Computed values

Calculations on SrLuNi4O7 (Cmc2_1) with DFT (r2SCAN) yield a net magnetic moment μ of 0.08 μB/atom. With DFT-PBEsol, we obtain for Cd3MnAs2I2 (P3m1) (spin-polarized, FM) a net magnetic moment μ of 0.62 μB/atom. Calculations on L12 FeNi3 (Pm-3m) with DFT-PBE yield a net magnetic moment μ of 1.19 μB/atom. Experimentally, FeNi3 (Pm-3m) has a saturation moment per atom of 1.2 μB (Cu3Au type, ordered, approximate). With DFT (r2SCAN), we obtain for Cu2Sc3GaO8 (R-3m) (biaxially strained by +1.5% in the (11-20) plane) a net magnetic moment μ of 0.14 μB/atom. Calculations on HfCoNiSi2 (I-4m2) (+1.2% biaxial strain in the (110) plane) with DFT-PBEsol yield a net magnetic moment μ of 0.09 μB/atom. With DFT (LDA), we obtain for CdMnAsCl (P-6m2) a net magnetic moment μ of 1.25 μB/atom. Calculations on HfV4S5Se5 (P3m1) with PBE+D3(BJ) (remark: doubtful) yield a net magnetic moment μ of 0.23 μB/atom. Calculations on γ′-Ni3Al (Pm-3m) (uniaxial strain ∥ [001]: +2.4%, transverse dimensions constant) with DFT-PBE yield a net magnetic moment μ of 0.17 μB/atom. In the lab, unstrained Ni3Al (L12, Pm-3m) shows a saturation moment per atom of 0.0575 μB.